HgZn4S3Se2 (1 0 0) [Imm2], t_film = 7.9 Å; HISS+SOC; ionization potential: 6.59 eV
Ba2AuP, (110)-oriented slab, thickness: approx. 8 Å, indexing: ordered cell, substitution: As for outermost P; PBEsol+D3; EA: 2.80 eV
TaWGe [P-62m], (10-10) surface, 12.2 Å film; HSE06; calculated band-gap energy: 0.00 eV
In4Ga4Se7Te [Pm], lead on the indium site (site 1 of 4), x_Pb = 12.5%; MS-PBEl (remark: doubtful); total spin magnetic moment of the cell: 0.185 μB; largest atomic spin magnetic moment: 0.032 μB
HfTiB4 (1 0 0) [I-4m2], t_film = 6.4 Å; SCAN+rVV10 (remark: doubtful: it includes the strain energy of another functional's geometry); E_surf: 4.04 J/m²
EuBrI [Pnma], neutral I vacancy, 24-atom cell; PBEsol; total spin magnetic moment of the cell: 57 μB; largest atomic spin magnetic moment: 6.962 μB
HfZr2Ru3 (10-10) [P-3m1], t_film = 11.8 Å; r2SCAN; calculated band-gap energy: 0.00 eV
Nb2TiSnS4Se4 [C2/m]; r2SCAN+rVV10; heat of formation: -1.00 eV per atom